SevenNet-l3i5 (machine-learned potential) gives Hf4TiCN4 (R3m) (remark: without LO-TO splitting) a highest optical phonon frequency at Γ of 565 1/cm. GFN1-xTB (tight binding) gives GeSi3 (P3m1) a mean atomic volume of 22.6 A^3/atom.